First-principles data

compound, space group, system, method, remark, directionally averaged hole effective mass (harmonic mean) [m0]
24H-CdI2, -, "two-dimensional crystal, 4 layers", optB88-vdW, -, 0.793
tungsten molybdenum sulfide (WMoS4), "Cm, No. 8", -, LDA, -, 0.634
zirconium chloride (ZrCl4), "P2/c, No. 13", -, PBE+D3(BJ), doubtful, 1.854
magnesium chloride (MgCl2), "Pmma, No. 51", "two-dimensional crystal, 3 layers", TPSS, -, 1.070
WMoTe4, Pmma, -, r2SCAN+rVV10, doubtful, 0.581
GeBi2Se4, "R3m, No. 160", -, rVV10, doubtful: the gap is so narrow that the bands may be inverted, 0.560
2H-MoTe2, -, "two-dimensional crystal, 1 layer", PBE, -, 0.700
sodium gold copper oxide (Na6AuCuO4), "Cmmm, No. 65", -, r2SCAN, doubtful, 6.757